DFT results

According to r²SCAN+rVV10, glassy SiO2–TiO2–B2O3–Al2O3 (75.8 mol% SiO2, 14.3 mol% TiO2, 6 mol% B2O3, 3.8 mol% Al2O3) (remark: a learned potential made the glass) has a site-averaged Al Born charge of 2.72 e, a site-averaged B Born charge of 2.33 e, a site-averaged O Born charge of -1.70 e, a site-averaged Si Born charge of 3.34 e and a site-averaged Ti Born charge of 3.92 e.